When RbIn (space group R-3m) is calculated with r²SCAN+rVV10, the density is 3.18 g/cm³, the energy above competing phases is 59 meV/atom, the cohesive energy is 1.90 eV/atom and the states at Fermi level is 0.53 per eV per atom.
When NiGeTeO6 (space group P-31c) is calculated with r²SCAN+U, the density is 6.19 g/cm³ and the energy above competing phases is 18 meV/atom.
When IrGa3 (space group P63/mmc) is calculated with r²SCAN, the density is 10.50 g/cm³, the cohesive energy is 4.20 eV/atom and the states at Fermi level is 0.317 per eV per atom.
When MgRhSn4 (space group I4/mcm) is calculated with r²SCAN+rVV10, the density is 7.57 g/cm³, the energy above competing phases is 42 meV/atom, the cohesive energy is 3.83 eV/atom and the states at Fermi level is 0.44 per eV per atom.
When NaNdFeWO6 (space group P2_1) is calculated with HSE06, the density is 6.93 g/cm³ and the energy above competing phases is -5 meV/atom.
When Hf2Ti2N3 (space group C2/m) is calculated with r²SCAN+rVV10, the density is 9.84 g/cm³, the energy above competing phases is -1 meV/atom, the cohesive energy is 7.19 eV/atom and the states at Fermi level is 0.42 per eV per atom.
When RuAl15C8 (space group P3m1) is calculated with r²SCAN, the density is 3.20 g/cm³, the energy above competing phases is 322 meV/atom, the cohesive energy is 5.00 eV/atom and the states at Fermi level is 0.20 per eV per atom.
When Sc15GaTa16O64 (space group C2) is calculated with r²SCAN, the density is 6.97 g/cm³, the energy above competing phases is 2 meV/atom and the cohesive energy is 7.31 eV/atom.
We ran r²SCAN+rVV10 on AgCd2AlSe2S2 (space group Cm) and found that its density is 4.93 g/cm³, its energy above competing phases is 100 meV/atom and its cohesive energy is 3.35 eV/atom.
We ran r²SCAN on CdCrO4 (space group Cmcm) and found that its density is 4.41 g/cm³, its energy above competing phases is -109 meV/atom and its cohesive energy is 4.36 eV/atom. In the lab, it shows a density of 4.5 g/cm³ (orthorhombic, 298 K).
We ran r²SCAN+rVV10 on RbRh2Sb2 (space group I4/mmm) and found that its density is 6.88 g/cm³, its energy above competing phases is -32 meV/atom, its cohesive energy is 4.15 eV/atom and its states at Fermi level is 0.32 per eV per atom.
We ran r²SCAN on Sr6TaO8 (space group Fm-3m) and found that its density is 5.24 g/cm³, its energy above competing phases is 63 meV/atom, its cohesive energy is 5.76 eV/atom and its states at Fermi level is 0.11 per eV per atom.
When LuAsTe (space group Pnma) is calculated with r²SCAN, the density is 8.63 g/cm³, the energy above competing phases is 61 meV/atom, the cohesive energy is 4.34 eV/atom and the states at Fermi level is 0.25 per eV per atom.
When KNbN2 (space group Pbca) is calculated with r²SCAN, the density is 3.68 g/cm³, the energy above competing phases is -237 meV/atom and the cohesive energy is 5.22 eV/atom.
When CuGaTeS (space group I2_12_12_1) is calculated with r²SCAN, the density is 5.35 g/cm³ and the cohesive energy is 3.45 eV/atom.
We ran r²SCAN on La2Rh3Cu (space group R-3m) and found that its density is 9.80 g/cm³, its energy above competing phases is 11 meV/atom, its cohesive energy is 5.31 eV/atom and its states at Fermi level is 0.53 per eV per atom.
When Zn26InS27 (space group F-43m) is calculated with r²SCANh, the density is 4.13 g/cm³ and the energy above competing phases is 33 meV/atom.
When Li2Ba2HfS5 (space group C2/m) is calculated with r²SCAN, the density is 4.46 g/cm³, the energy above competing phases is 15 meV/atom and the cohesive energy is 4.85 eV/atom.
We ran r²SCAN on chalcopyrite CuInTe2 and found that its density is 5.94 g/cm³, its energy above competing phases is -31 meV/atom and its cohesive energy is 3.07 eV/atom. As measured, it has a density of 6.02 g/cm³ (chalcopyrite) and a cohesive energy of 2.78 eV per atom (mass spectrometry).
We ran r²SCAN on Cu3Sn4 (space group C2/m) and found that its density is 8.02 g/cm³, its energy above competing phases is 78 meV/atom, its cohesive energy is 3.45 eV/atom and its states at Fermi level is 0.33 per eV per atom.
When BiRhSe (space group P2_13) is calculated with r²SCAN+rVV10, the density is 10.32 g/cm³, the energy above competing phases is -110 meV/atom and the cohesive energy is 4.19 eV/atom. Measurements on BiRhSe (P213) find a density of 10.47 g/cm³ (pyrite type, 298 K, ordered, X-ray density).
When CrPt2 (space group I4/mmm) is calculated with OFR2, the density is 17.26 g/cm³ and the states at Fermi level is 0.59 per eV per atom.
We ran r²SCAN+rVV10 on Ca2Ni7P4 (space group Pmn2_1) and found that its density is 5.99 g/cm³, its energy above competing phases is -20 meV/atom, its cohesive energy is 4.88 eV/atom and its states at Fermi level is 0.55 per eV per atom.
When La3NiGa (space group C2/m) is calculated with r²SCAN, the density is 6.90 g/cm³, the energy above competing phases is 28 meV/atom, the cohesive energy is 4.24 eV/atom and the states at Fermi level is 0.89 per eV per atom.
We ran r²SCAN+rVV10 on LuB4 (space group P4/mbm) (no spin) and found that its density is 7.47 g/cm³, its cohesive energy is 6.57 eV/atom and its states at Fermi level is 0.086 per eV per atom. As measured, LuB4 (P4/mbm) has a density of 7.37 g/cm³ (X-ray lattice parameters).
When Ti6CO2 (space group P-31m) is calculated with r²SCAN, the density is 4.92 g/cm³, the cohesive energy is 6.18 eV/atom and the states at Fermi level is 0.621 per eV per atom.
When Ag2Se (space group P212121) is calculated with r²SCAN+rVV10, the density is 8.31 g/cm³, the energy above competing phases is -68 meV/atom, the cohesive energy is 3.14 eV/atom and the states at Fermi level is 0.02 per eV per atom. When it is measured, the density is 8 g/cm³ and the cohesive energy is 2.91 eV per atom (heats of formation).
When AlGePo (space group R-3m) is calculated with r²SCAN+rVV10, the density is 5.77 g/cm³, the energy above competing phases is -15 meV/atom and the cohesive energy is 3.58 eV/atom.
When UCu2Si2 (space group I4/mmm) is calculated with r²SCAN, the density is 8.83 g/cm³, the energy above competing phases is -69 meV/atom, the cohesive energy is 4.95 eV/atom and the states at Fermi level is 0.44 per eV per atom.
When K4BaI6 (space group Cmcm) is calculated with r²SCAN+rVV10, the density is 3.65 g/cm³, the energy above competing phases is 24 meV/atom and the cohesive energy is 3.11 eV/atom.
We ran r²SCAN+rVV10 on Sb4Te3 (space group R-3m) and found that its density is 6.39 g/cm³, its energy above competing phases is 6 meV/atom, its cohesive energy is 2.73 eV/atom and its states at Fermi level is 0.03 per eV per atom.
We ran r²SCAN on Hf4CuN2 (space group Cmcm) and found that its density is 13.06 g/cm³, its energy above competing phases is -7 meV/atom, its cohesive energy is 6.79 eV/atom and its states at Fermi level is 0.36 per eV per atom.